DFT results

Formula	Symmetry	Theory	Remark	Directional harmonic mean hole mass ⟨1/mh*⟩⁻¹ [m_e]
triclinic manganese niobium vanadium oxide MnNbVO6	No. 1	GGA-PBEsol	doubtful	3.794